Calculated properties

* amorphous 2:3:1 indium-gallium-zinc oxide, O atom (bonded to 4 In; 2.88 Å from the defect) at an O vacancy holding one H (charge +1; as H on metal; the missing O was bonded to 2 In, 1 Ga and 1 Zn; nearest metals Ga at 1.8 Å, In at 2.1 Å, Zn at 2.5 Å, In at 2.5 Å and In at 3.6 Å): LAK on r²SCAN geometries (remark: such values missed their lab check; a learned potential made the glass) oxygen-17 quadrupolar coupling C_Q -2.11 MHz
* tantalum heminitride [P-31m], V_N–F complex, most favorable of the nonequivalent N sites, F surrounded by 4 Ta and 2 N atoms: PBEsol on rescaled r²SCAN geometries (remark: not checked against measurements; includes the vacancy's move to another kind of site) E<sub>b</sub> of interstitial F to the vacancy (no ZPE, E<sub>b</sub> > 0 for attraction) 0.79 eV, F–vacancy binding energy (relative to interstitial F, positive for attraction, with r2SCAN ZPE correction) 0.79 eV
* diamond cubic Si [Fd-3m], Au on Si's site next to interstitial C, charge -2, Cs symmetry, local vibrational mode: the 2nd highest of 2: r²SCAN kinetic energy distribution (KED) fraction for the C atom in the defect 0.72, kinetic energy fraction of the mode localized on a Si neighbor at 1.82 Å from the defect C 0.18, kinetic energy fraction of the mode localized on a Si neighbor at 1.85 Å from the defect C 0.09, angle between ⟨100⟩ and the displacement of the defect C atom 21 deg
* aluminium nitride, (S<sub>N</sub>–V<sub>N</sub>) defect complex, charge state 0: r²SCAN net Bader charge of one aluminum atom located 3.6 Å from the centre of the defect 2.37 e, net Bader charge of one nitrogen atom located 4.0 Å from the centre of the defect -2.40 e, net Bader charge of one nitrogen atom located 4.1 Å from the centre of the defect -2.41 e, net Bader charge of one nitrogen atom located 4.2 Å from the centre of the defect -2.41 e, net Bader charge of one nitrogen atom located 4.5 Å from the centre of the defect -2.39 e, net Bader charge of one nitrogen atom located 5.2 Å from the centre of the defect -2.41 e
* monoclinic ZrO2(010) between TiN(001) electrodes with 5.5 more O per nm², Ti atom (bonded to 1 O at 1.98 Å and 5 N at 2.04 to 2.20 Å; 3.1 Å from the defect's centre; in the electrode's outer plane) at C on O's site (0.8 Å outside the electrode's outer plane) in a stack: LAK ΔSCF on r²SCAN geometries (remark: atoms' shifts narrowly missed their lab check; one small model of the interface; includes a wider rearrangement of the stack; atoms move off their sites) ΔBE (Ti 2p, same atom, with defect minus without) -0.61 eV
* RuAl [Pm-3m], randomly placed interstitial H atoms, 6.1 per 100 lattice sites: GGA-PBEsol D<sub>calc</sub> 7.95 g/cc, volumetric strain with respect to the ideal crystal with an equal number of sites (error bar of at least 0.5 percentage points) 1.5 %
* amorphous InGaZnO4, In atom (bonded to 5 O; to 6 O without the defect; 3.88 Å from the defect) at interstitial H (charge -1; as H on metal; nearest metals Zn at 1.7 Å, Ga at 1.7 Å, Ga at 3.1 Å, In at 3.4 Å and In at 3.4 Å): HSE06 on r²SCAN geometries (remark: such values missed their lab check, which had only other elements; a learned potential made the glass; usually not the lowest form at this charge; includes a lasting rearrangement of the glass) C_Q(¹¹⁵In) -340 MHz
* Σ = 3 (110)/(114)[1-10] asymmetrical tilt boundary in CsCl-type IrAl: RPBE (remark: not checked against measurements) separation energy 2.77 J/m^2
* O vacancy in an Ru(0001)-electrode stack of amorphous SiO<sub>2</sub> holding 1.1 more O per nm², in a-SiO<sub>2</sub>, 10.3 Å from the outermost atomic plane of the electrode at interface 2, coordinated by 2 Si, 10.5×10¹³ cm⁻²: r²SCAN (remark: one site in one model) equilibrium defect charge state at the electrode's Fermi level 0.00 e, number of electrons donated to the metal gate by the defect, Bader partitioning 0.00, shortest Si-Si distance across the vacancy 2.40 Å
* tantalum(III) nitride [P-6m2], interstitial H diffusion, highest saddle point on the [001] migration path, H adjacent to 1 N: r²SCAN lower vibrational energy ħω of H perpendicular to the migration path (host atoms fixed) 139 meV, higher vibrational energy ħω of H perpendicular to the migration path (host atoms fixed) 261 meV
* asymmetric 42° grain boundary (1 0 0)/(3 2 0) in δ-Ni2Si: GGA-PBEsol (remark: not checked against measurements; may depend on the cell's size) specific grain boundary energy 1.05 J/m^2
* rutile TiO2 with 1 Al for Ti and 1 interstitial H in 8 formula units, lowest arrangement found, (110) film clamped to the lattice of IrO2, space group P1: HSE06 on r²SCAN+rVV10 geometries (remark: not checked against measurements) theoretical energy band gap 3.8 eV
* single Ru adatom on the Ru_0.75Ta_0.25 surface alloy on Ru(0001) (alloyed in the top layer only): RPBE (remark: the same calculation in r2SCAN+rVV10 missed its lab check on metal adatoms; functionals disagree on its spin; the added element's arrangement is assumed) energy change on adsorbing an isolated atom on the surface (negative if bound) -5.069 eV
* aqueous conversion of [WO2(C2H4NO2)(OH)(H2O)] (distorted octahedral, singlet, ligand bound by 1 amine N and 1 carboxyl O) to [WO2(C2H5NO2)(OH)2(H2O)] (octahedral, singlet, ligand bound by 1 carboxyl O, protonated at amine N), balanced by liquid water; ligand, in any protonation state: glycinate: PBE0-D3(BJ)/SMD//B3LYP-D4 with no outer waters (remark: not checked against measurements) standard Gibbs energy change (ΔG°, 25 °C) 2.3 kJ/mol
* gaseous N2H4⁺, doublet, cation of: hydrazine: ωB97X-D3(BJ) Hirshfeld charge per NH<sub>2</sub> group 0.50 e, Hirshfeld spin population of each NH<sub>2</sub> fragment 0.50
* am-In<sub>2</sub>O<sub>3</sub>, In atom (neighbours O at 2.09, 2.11, 2.18, 2.26 and 2.47 Å; H at 1.83 Å; nearest metal In at 3.09 Å; 1.83 Å from the defect) at an O vacancy holding two H (charge 0; as two H on metals; the missing O was bonded to 4 In; nearest metals In at 1.8 Å, In at 2.4 Å, In at 2.5 Å, In at 3.1 Å and In at 3.7 Å): r²SCAN (remark: such values missed their lab check, which had only other elements; a learned potential made the glass) C_Q(¹¹⁵In) 268 MHz, asymmetry parameter of the nuclear quadrupole interaction 0.81